OH-terminated α-cristobalite SiO₂(101) with 4.9 OH nm⁻² as single silanols, reaction O-BCl(OH)* + H2O → O-B(OH)2* + HCl (co-reactant's ligand exchange; following O-H* + BCl3 → O-BCl2* + HCl and then O-BCl2* + H2O → O-BCl(OH)* + HCl; the grafted B is bonded to one O of the surface), simulation cell of area 1.63 nm² / rev-vdW-DF2//r²SCAN+rVV10 (remark: not checked against measurements) / adsorption energy before reaction (negative if bound): -0.69 eV / reaction energy (from the separated reactants to the separated products): -0.39 eV / reaction energy (from the separated reactants to the adsorbed products, before desorption): -0.84 eV / desorption energy of the gaseous product: 0.45 eV